Calculated properties

AlCo$_4$Mn$_2$Si (space group R-3m, No. 166) was studied in PET-OMat-S (machine-learned potential), where its elastic modulus C$_{44}$ equals 92.61 GPa, its Poisson's ratio (Hill) equals 0.269, its longitudinal sound velocity v$_l$ (polycrystalline) equals 6.776 km s⁻¹, its transverse sound velocity v$_t$ of the polycrystalline aggregate equals 3.811 km s⁻¹ and its θ$_D$ from elastic constants equals 561.5 K.
Within PET-OMat-S (machine-learned potential), In$_4$Rh$_3$ (space group R-3m, No. 166) is found to have an elastic modulus C$_{44}$ of 46.13 GPa, a Poisson's ratio (Hill) of 0.319, a longitudinal sound velocity v$_l$ (polycrystalline) of 4.334 km s⁻¹, a transverse sound velocity v$_t$ of the polycrystalline aggregate of 2.236 km s⁻¹ and a θ$_D$ from elastic constants of 280.0 K.